First-principles data

Calculations on H in an interstitial position adjacent to a N atom occupying an O lattice site in monoclinic hafnia (No. 14) with PBE0 (remark: the host may rearrange around N_O–H_i(+5); N_O–H_i(+5) may not be converged) yield a binding energy (positive if bound) for (N_O–H_i)^{5+} from N_O^{4+} + H_i^{+} of -0.64 eV.

Calculations on C on O's site next to Sc on Zr's site in monoclinic ZrO2 (P21/c) with r²SCAN (remark: C_O(+6) may not be converged) yield a binding energy (positive if bound) for (C_O–Sc_Zr)^{5+} from C_O^{6+} + Sc_Zr^{-} of 1.72 eV.

Calculations on a Mg atom occupying a Ga lattice site adjacent to a Ge atom occupying a Ga lattice site in β-gallium(III) oxide with HSE yield a binding energy (positive if bound) for (Ge_Ga–Mg_Ga)^{+} from Ge_Ga^{+} + Mg_Ga^{0} of 0.17 eV and a binding energy (positive if bound) for (Ge_Ga–Mg_Ga)^{0} from Ge_Ga^{+} + Mg_Ga^{-} of 0.48 eV.

With r²SCAN, we obtain for a F atom occupying an O lattice site adjacent to a C atom occupying a Si lattice site in low quartz (silica) a binding energy (positive if bound) for (C_Si–F_O)^{+} from C_Si^{0} + F_O^{+} of 2.19 eV and a binding energy (positive if bound) for (C_Si–F_O)^{-} from C_Si^{0} + F_O^{-} of 1.08 eV.